First-principles data

| compound | system | method | remark | Gibbs energy of the product complex relative to the separated reactants (25 °C) [kJ/mol] |
|---|---|---|---|---|
| aqueous reaction between the HF₂⁻ anion and SiF₃-CH₂SiH₃ (a cluster analogue of SiC or SiCO) that breaks the Si–C linkage | 3 further explicit waters, etchant at 1 mol/L, associative path | r2SCAN-D4/SMD//B3LYP-D4 | this method missed its lab check | -93.2 |